Calculated properties

SrCPH6I3 in Pm was studied in r2SCAN shifted to the HSE06 gap, where its energy at which direct absorption first reaches 1 per micrometre equals 5.06 eV, its calculated excess of the optical onset over the energy gap equals 0.41 eV, its energy at which direct absorption first reaches 10 per micrometre equals 5.42 eV, its absorption coefficient at 589 nm from direct transitions equals 0.00 per μm and its ideal solar conversion efficiency of a 0.5 micron thick PV cell without phonon-assisted absorption equals 0.0 %.
Within r2SCAN+rVV10, C5H7N3O3 in P2_1/c is found to have a 2p orbital population per C atom (occupied states) of 2.6, a band center ε_2p − E_VBM of occupied C states of -5.73 eV, a 1s orbital population per H atom (occupied states) of 0.7, a band center ε_1s − E_VBM of occupied H states of -5.83 eV, a 2p orbital population per O atom (occupied states) of 4.3 and a band center ε_2p − E_VBM of occupied O states of -4.15 eV.
Within r2SCAN+U, Na3Ni3IO8 in R-3m is found to have a hole eff. mass (ab plane) of 4.0 m0.
Cu3Ca2Ge5 in Ibam was studied in DFT (r2SCAN), where its density of states at the Fermi level equals 0.23 per eV per atom.
Within DFT (r2SCAN), MgTi4S8 in C2/m is found to have a bare conduction-electron plasma energy Ep of 2.76 eV, a lowest principal unscreened plasma frequency of 0.87 eV, a lowest plasmon energy of 0.92 eV, a width of the transparency window above the plasmon of 0.05 eV, a solar absorptivity of the opaque material of 66 % and a visible light transmission (VLT) through a 10 nm film of 55 %.
Cr4CP2 in P-62m was studied in DFT (r2SCAN), where its Bader volume averaged over Cr sites equals 9.5 Å^3, its Bader volume averaged over C sites equals 10.6 Å^3 and its Bader volume averaged over P sites equals 17.0 Å^3.
PtRb2BrCl3 in Amm2 was studied in r2SCAN+rVV10, where its ΔEf equals -1.54 eV per atom.
InCu2Zr2 in Cmmm was studied in DFT (r2SCAN), where its density of states at the Fermi level equals 0.53 per eV per atom.